cubic Rh in Fm-3m, defect pair of interstitial oxygen and off-center fluorine substituting for rhodium, 108-atom host supercell by r²SCAN (remark: not checked against measurements; may include binding to the vacancy beside F; the interaction reaches far, so further shells and periodic images may matter; only an order of magnitude, with no vibrational entropy) → log10 of the equilibrium pairing constant (the pairs' concentration over the product of the lone atoms', all per host atom, in dilute solution at 100 °C) 16.2, log10 of the equilibrium pairing constant (the pairs' concentration over the product of the lone atoms', all per host atom, in dilute solution at 400 °C) 8.9
cubic Mo in Im-3m, interstitial H paired with Cu substituting for Mo, 108-atom host supercell by RPBE on rescaled r2SCAN geometries (remark: not checked against measurements; only an order of magnitude, with no vibrational entropy) → log10 of the equilibrium pairing constant (the pairs' concentration over the product of the lone atoms', all per host atom, in dilute solution at 100 °C) 5.3, log10 of the equilibrium pairing constant (the pairs' concentration over the product of the lone atoms', all per host atom, in dilute solution at 400 °C) 3.2
hexagonal Ru in P6₃/mmc, interstitial O paired with Al substituting for Ru, 96-atom host supercell by RPBE on rescaled r2SCAN geometries (remark: not checked against measurements; only an order of magnitude, with no vibrational entropy) → log10 of the equilibrium pairing constant (the pairs' concentration over the product of the lone atoms', all per host atom, in dilute solution at 100 °C) 15.3, log10 of the equilibrium pairing constant (the pairs' concentration over the product of the lone atoms', all per host atom, in dilute solution at 400 °C) 8.5
cubic Co in Fm-3m, complex of substitutional Mn_Co with off-centre F_Co, 108-atom host supercell by RPBE on rescaled r2SCAN geometries (remark: not checked against measurements; may include binding to the vacancy beside F; only an order of magnitude, with no vibrational entropy) → log10 of the equilibrium pairing constant (the pairs' concentration over the product of the lone atoms', all per host atom, in dilute solution at 100 °C) 4.3, log10 of the equilibrium pairing constant (the pairs' concentration over the product of the lone atoms', all per host atom, in dilute solution at 400 °C) 2.7